DFT results

Crystal  System  Method  Remark  Energy relative to 0.667 rutile TiO2 + 0.333 rutile GeO2 [meV per formula unit]
a (101) superlattice of rutile TiO2 and GeO2  2 and 1 cation planes in turn, stress-free  DFT (PBEsol)  not checked against measurements  60.8